Simulation summary

Q: What does PET-MAD-S 1.6 (machine-learned potential) give for trigonal Al3P2As in P3m1?
A: The ΔE_f is -0.69 eV per atom.